Calculated properties

## P6₃/mmc Ti₃SiC₂(10-12) on top of Fm-3m NdSb(100)
r2SCAN+rVV10 results
separation work: 1.52 J m⁻²
closest atomic contact across the interface: 2.15 Å
work function difference (film minus the substrate): 0.56 eV

## Fe(110)/Ni₂Si(210) stack
r2SCAN+rVV10 results
ideal work of separation (W_sep): 4.38 J m⁻²
work of adhesion (capped at twice the metal surface energy): 4.38 J m⁻²
contact angle θ: 57 °
interfacial distance: 1.85 Å

## P6₃/mmc WS₂(0001) on top of P-3m1 SnS₂(0001)
r2SCAN+rVV10 results
separation work: 0.27 J m⁻²
closest atomic contact across the interface: 3.41 Å
dipole-induced potential shift at the interface: -0.03 eV

## Rh(001) on ScPO4(100) (zircon structure)
r2SCAN+rVV10 results
remark: this method failed a lab check: a work of adhesion's change between two substrates
ideal work of separation (W_sep): 0.92 J m⁻²
work of adhesion (capped at twice the metal surface energy): 0.92 J m⁻²
contact angle θ: 135 °

## Ni(001)/ZrSiO₄(101) stack
r2SCAN+rVV10 results
remark: this method failed a lab check: a work of adhesion's change between two substrates
ideal work of separation (W_sep): 1.53 J m⁻²
work of adhesion (capped at twice the metal surface energy): 1.53 J m⁻²
contact angle θ: 118 °

## Pm-3m LaPd₃(111) on top of I4/mmm MoSi₂(110)
r2SCAN+rVV10 results
separation work: 2.80 J m⁻²
closest atomic contact across the interface: 2.39 Å
work function difference (film minus the substrate): -0.46 eV

## P2₁/c HfO₂(11-1) on top of P6₃mc CdS(10-10)
r2SCAN+rVV10 results
separation work: 0.74 J m⁻²
closest atomic contact across the interface: 2.35 Å
dipole-induced potential shift at the interface: -0.51 eV

## Ru(0001)/β-gallia-structured Ga₂O₃(100) stack
r2SCAN+rVV10 results
remark: this method failed a lab check: a work of adhesion's change between two substrates
ideal work of separation (W_sep): 1.00 J m⁻²
work of adhesion (capped at twice the metal surface energy): 1.00 J m⁻²
contact angle θ: 134 °

## Ga(010)/WSi-terminated W₅Si₃(110) stack
r2SCAN+rVV10 results
ideal work of separation (W_sep): 3.42 J m⁻²
work of adhesion (capped at twice the metal surface energy): 2.64 J m⁻²
contact angle θ: 0 °
interfacial distance: 1.64 Å

## Pnnm Bi2O2S(021) on P63mc MgTe(10-10)
r2SCAN+rVV10 results
separation work: 0.61 J m⁻²
closest atomic contact across the interface: 1.94 Å
dipole-induced potential shift at the interface: -1.02 eV

## I-4m2 KGa3(110) on P-3m1 Ag2BaS2(0001)
r2SCAN+rVV10 results
separation work: 1.08 J m⁻²
closest atomic contact across the interface: 2.49 Å
dipole-induced potential shift at the interface: -1.51 eV

## P6/mmm ThNi₂(10-10) on top of P4₂/mnm GeO₂(100)
r2SCAN+rVV10 results
remark: this method failed a lab check: work of separation
separation work: 2.15 J m⁻²

## C2/c ZnSiO₃(100) on top of P6₃mc GaN(10-10)
r2SCAN+rVV10 results
separation work: 2.07 J m⁻²
closest atomic contact across the interface: 1.92 Å
dipole-induced potential shift at the interface: -0.01 eV

## P4/nmm SnO(001) on R-3m KLaO2(10-14)
r2SCAN+rVV10 results
separation work: 0.30 J m⁻²
closest atomic contact across the interface: 3.63 Å
dipole-induced potential shift at the interface: 0.27 eV

## P6₃/mmc CuS(0001) on top of Pm-3m LaPd₃(111)
r2SCAN+rVV10 results
separation work: 2.02 J m⁻²
closest atomic contact across the interface: 2.56 Å
work function difference (film minus the substrate): 2.08 eV

## R-3m Sb₂Te₃(0001) on top of Pnma GdScO₃(110)
r2SCAN+rVV10 results
separation work: 0.36 J m⁻²
closest atomic contact across the interface: 3.10 Å
dipole-induced potential shift at the interface: 0.52 eV

## Mo(110)/β-gallia-structured Al₂O₃(100) stack
r2SCAN+rVV10 results
remark: this method failed a lab check: a work of adhesion's change between two substrates
ideal work of separation (W_sep): 0.92 J m⁻²
work of adhesion (capped at twice the metal surface energy): 0.92 J m⁻²
contact angle θ: 137 °

## P-3m1 Ag2F(10-10) on Fm-3m LaBi(100)
r2SCAN+rVV10 results
separation work: 1.82 J m⁻²
closest atomic contact across the interface: 2.23 Å
work function difference (film minus the substrate): 1.24 eV

## P-3m1 Ge₂As₂Te₅(0001) on top of Fm-3m HfO₂(111)
r2SCAN+rVV10 results
separation work: 0.32 J m⁻²
closest atomic contact across the interface: 3.27 Å
dipole-induced potential shift at the interface: -0.07 eV

## I4/mmm Pt₂Si(112) on top of Pm-3m TlCl(100)
r2SCAN+rVV10 results
remark: this method failed a lab check: work of separation
separation work: 0.70 J m⁻²

## P6/mmm YSi₂(10-11) on top of P4/mmm NbRu(111)
r2SCAN+rVV10 results
separation work: 3.89 J m⁻²
closest atomic contact across the interface: 2.34 Å
work function difference (film minus the substrate): -0.32 eV

## Pm-3m LaZn(110) on top of P4/nmm InBi(001)
r2SCAN+rVV10 results
separation work: 1.76 J m⁻²
closest atomic contact across the interface: 2.80 Å
work function difference (film minus the substrate): -1.22 eV

## Fm-3m NiO(100) on top of C2/c V₂Se₉(110)
r2SCAN+rVV10 results
separation work: 0.67 J m⁻²
closest atomic contact across the interface: 2.33 Å
dipole-induced potential shift at the interface: -0.64 eV

## Fm-3m K₂Te(110) on top of P-4m2 Si₃Ge(112) [diamond structure (110)]
r2SCAN+rVV10 results
separation work: 0.70 J m⁻²
closest atomic contact across the interface: 2.60 Å
dipole-induced potential shift at the interface: -2.39 eV

## F-43m YNiBi(110) on top of I-42d ZnSnP₂(110)
r2SCAN+rVV10 results
separation work: 1.55 J m⁻²
closest atomic contact across the interface: 2.29 Å
dipole-induced potential shift at the interface: -1.09 eV

## I4/mmm Ba2ZrS4(001) on Pna21 MgGeN2(100)
r2SCAN+rVV10 results
separation work: 1.41 J m⁻²
closest atomic contact across the interface: 2.37 Å
dipole-induced potential shift at the interface: -1.48 eV

## I4/m Zr5Te4(100) on Pnma GeSe(001)
r2SCAN+rVV10 results
remark: this method failed a lab check: work of separation
separation work: 0.82 J m⁻²

## F-43m CdTe(110) on I41/amd GdVO4(100)
r2SCAN+rVV10 results
separation work: 0.54 J m⁻²
closest atomic contact across the interface: 2.37 Å
dipole-induced potential shift at the interface: 0.16 eV

## P3112 V6C5(0001) on P42/nmc ZrO2(001)
r2SCAN+rVV10 results
remark: this method failed a lab check: work of separation
separation work: 3.01 J m⁻²

## R-3 MgTiO3(10-14) on F-43m CdS(110)
r2SCAN+rVV10 results
separation work: 0.65 J m⁻²
closest atomic contact across the interface: 2.22 Å
dipole-induced potential shift at the interface: -0.19 eV

## Fm-3m HfN(100) on top of R-3m Bi(0001)
r2SCAN+rVV10 results
separation work: 1.03 J m⁻²
closest atomic contact across the interface: 3.01 Å
work function difference (film minus the substrate): -1.92 eV

## P2₁/c La₂Si₂O₇(011) on top of R-3m SrCN₂(01-12)
r2SCAN+rVV10 results
separation work: 0.94 J m⁻²
closest atomic contact across the interface: 2.49 Å
dipole-induced potential shift at the interface: 0.24 eV